Calculated properties

* GaN(0001) with 0.75 ML NH$_{2}$ and 0.25 ML NH$_{3}$ on the top-layer Ga atoms, band of the torsion of NH2 bonded to Ga (the 4th highest in wavenumber of 4 such; 2 modes per cell), simulation cell of 1.0 nm²: r2SCAN+rVV10 (remark: the slab has an unscreened polarization field; less sure, as it couples to atoms that were held) portion of the band attributable to the stated motion 76 %
* amorphous SiO$_{2}$ with 4.1 OH/nm², band of the bend of OH bonded to Si (mixed with the antisymmetric N-C stretch of CH3 bonded to N; the highest in wavenumber of 3 such; one mode per cell) at the reacting site after the step O-H* + SiMe2(NMe2)2 → O-SiMe(NMe2)2* + CH4, simulation cell of 1.5 nm²: r2SCAN+rVV10 (remark: one small patch, and a learned potential made the glass; the product may have lower forms) portion of the band attributable to the stated motion 54 %
* H-passivated Si(100)-2×1 surface made up of H–Si–Si–H dimers, band of the bend of CH bonded to two C and Ru (mixed with the skeletal bend at CH bonded to two C and Ru; the 6th highest in wavenumber of 6 such; 5 modes per cell) at the reacting site after the step Si-H* + RuCp2 → Si-Ru(C5H5)* + CpH, simulation cell of 1.2 nm²: r2SCAN+rVV10 (remark: the product may have lower forms) portion of the band attributable to the stated motion 75 %
* bare AlN(10-10), band of the rock of CH3 bonded to N (mixed with the umbrella of CH3 bonded to Si; the highest in wavenumber of 4 such; one mode per cell) at the reacting site after the step SiMe3(NMe2) → SiMe3* + NMe2*, simulation cell of 0.9 nm²: r2SCAN+rVV10 (remark: the product may have lower forms) portion of the band attributable to the stated motion 45 %
* Ge(100)-(2×1), with one H on each dimer atom, band of the skeletal bend at N bonded to two C and Hf (mixed with the skeletal bend at Hf bonded to Ge and three N; the 2nd highest in wavenumber of 3 such; one mode per cell) at the reacting site after the step Ge-H* + Hf(NEtMe)4 → Ge-Hf(NEtMe)3* + HNEtMe, 1.3 nm² cell: r2SCAN+rVV10 (remark: the product may have lower forms) portion of the band attributable to the stated motion 43 %
* zinc-blende ZnS(110) with 1 ML of H$_{2}$S (one per surface Zn), one-third dissociated into SH and H, band of the rock of SH2 bonded to Zn (mixed with the wag of SH2 bonded to Zn; the higher in wavenumber of 2 such; one mode per cell), simulation cell of 1.2 nm²: r2SCAN+rVV10 portion of the band attributable to the stated motion 61 %
* hydroxylated α-Al$_{2}$O$_{3}$(0001) surface with 15.3 bridging OH groups per nm², band of the bend of OH bonded to two Al (the 4th highest in wavenumber of 4 such; 3 modes per cell) at the reacting site after the step O-H* + Hf(MeCp)2Me(OMe) → O-Hf(MeCp)2(OMe)* + CH4, simulation cell of 1.4 nm²: r2SCAN+rVV10 (remark: the product may have lower forms; less sure, as it couples to atoms that were held) portion of the band attributable to the stated motion 27 %
* hydroxylated tetragonal SrTiO3(001), SrO-ended, with 3.3 OH that bridge two Sr and 3.3 lattice OH per nm², band of the bend of OH bonded to two Sr (mixed with the skeletal bend at OH bonded to two Sr and Ti; 5 modes per cell), simulation cell of 1.2 nm²: r2SCAN+rVV10 (remark: the real surface's full reconstruction is left out) portion of the band attributable to the stated motion 78 %
* β-Si$_{3}$N$_{4}$(0001) with NH$_{2}$ and NH coverages of 6.0 and 6.0 nm⁻², band of the Si-N stretch of NH2 bonded to Si (mixed with the motion of the slab's own bonds; one mode per cell) at the reacting site after the step N-MoF5* + NH3 → N-MoF4(NH2)* + HF (earlier: MoF6 binds at N-H and loses F as HF; one surface proton had also moved), simulation cell of 1.5 nm²: r2SCAN+rVV10 (remark: the product may have lower forms; less sure, as it couples to atoms that were held) portion of the band attributable to the stated motion 69 %
* hydroxylated MgO(111), with 13.1 bridging OH per nm², band of the rock of CH3 bonded to Si (the highest in wavenumber of 3 such; 3 modes per cell) at the reacting site after the step O-H* + SiMe3(NMe2) → O-SiMe3* + HNMe2, 0.9 nm² cell: r2SCAN+rVV10 (remark: the product may have lower forms) portion of the band attributable to the stated motion 79 %
* amorphous Ta$_{2}$O$_{5}$ with 4.7 OH/nm², band of the bend of OH bonded to Ta (mixed with the Ta-O stretch of OH bonded to Ta; the 3rd highest in wavenumber of 3 such; one mode per cell), simulation cell of 1.3 nm²: r2SCAN+rVV10 (remark: one small patch, and a learned potential made the glass; less sure, as it couples to atoms that were held) portion of the band attributable to the stated motion 61 %
* hydroxylated (-111) surface of monoclinic HfO$_{2}$ with 2.3 terminal OH/nm² and 2.3 bridging OH/nm², band of the bend of OH bonded to two Hf (mixed with the torsion of OH bonded to Hf; the 4th highest in wavenumber of 5 such; one mode per cell) at the reacting site after the step O-H* + HfI4 → O-HfI3* + HI, simulation cell of 1.3 nm²: r2SCAN+rVV10 (remark: the product may have lower forms) portion of the band attributable to the stated motion 65 %
* Si0.5Ge0.5(100)-(2×1), with one H on each dimer atom, band of the Mo-Si stretch of Si bonded to two Ge, Mo and Si (mixed with the motion of the slab's own bonds; one mode per cell) at the reacting site after the step Si-H* + MoO2Cl2 → Si-MoO2Cl* + HCl, 1.2 nm² cell: r2SCAN+rVV10 (remark: one random arrangement of the alloy; the product may have lower forms; less sure, as it couples to atoms that were held) portion of the band attributable to the stated motion 51 %
* bare Ru(0001), band of the up-and-down vibration of H bonded to three Ru (mixed with the rock of CH3 bonded to O; one mode per cell) at the reacting site before the step OMe* + H* → MeOH (earlier: MeOH dissociates at a bond to H), 1.0 nm² cell: r2SCAN+rVV10 portion of the band attributable to the stated motion 58 %
* 4H-SiC(11-20) slab with H atoms on the remaining surface sites, band of the rock of SiH3 bonded to C (mixed with the motion of the slab's own bonds; the higher in wavenumber of 2 such; one mode per cell) at the reacting site after the step SiH4(g) → SiH3* + H* (at two bonded surface atoms (bare Si and bare C)), simulation cell of 1.1 nm²: r2SCAN+rVV10 (remark: the product may have lower forms) portion of the band attributable to the stated motion 68 %
* bare W(110), band of the in-plane vibration of H bonded to three W (mixed with the up-and-down vibration of H bonded to three W; the higher in wavenumber of 2 such; 2 modes per cell) at the reacting site after the step H2 → H* + H* (H2 dissociates at a bond to H), 1.1 nm² cell: r2SCAN+rVV10 (remark: the product may have lower forms) portion of the band attributable to the stated motion 60 %
* pristine Mo(110) slab, band of the rock of CH2 bonded to C and S (mixed with the rock of CH3 bonded to C; one mode per cell) at the reacting site after the step EtSH → SEt* + H* (EtSH dissociates at a bond to H), simulation cell of 1.1 nm²: r2SCAN+rVV10 (remark: the product may have lower forms) portion of the band attributable to the stated motion 66 %